Compound  Case  Theory  Remark  Result
Hf0.5Zr0.5O2:In (Pca2₁, 18.8% cation-site substitution, 4.69% of O sites vacant for charge balance)  stress-free, Hf13Zr13In6O61 SQS supercell, one configuration  r2SCAN+rVV10  the polar phase is strongly distorted; a more distorted form of the stress-free polar phase is lower  average Born effective charge of In 3.60 e; average Born effective charge of Hf 5.18 e; average Born effective charge of Zr 5.25 e; average Born effective charge of O -2.58 e
ZrO2:In (Pca2₁, 6.25% cation-site substitution, 1.56% of O sites vacant for charge balance)  (001) film, biaxial strain ε = -2%, one quasi-random cation arrangement in a Zr30In2O63 cell  r2SCAN+rVV10  -  average Born effective charge of In 3.65 e; average Born effective charge of Zr 5.35 e; average Born effective charge of O -2.66 e